Calculated properties

| Formula | Case | Functional | Remark | Energy of dissociation at 0 K [eV] |
|---|---|---|---|---|
| breakup of the free negative ion RhFCl2⁻ into RhCl2 and F⁻ fragments | - | ωB97M-V//ωB97X-D3(BJ) | not checked against measurements; a ground state's spin is unsure | 3.40 |
| gas-phase dissociation NiCl2(cod)⁻ → NiCl(cod)⁻ (rearranged) + Cl | cod: 1,5-cyclooctadiene | ωB97M-V//ωB97X-D3(BJ) | not checked against measurements; the double hybrid and the other functionals disagree | 4.39 |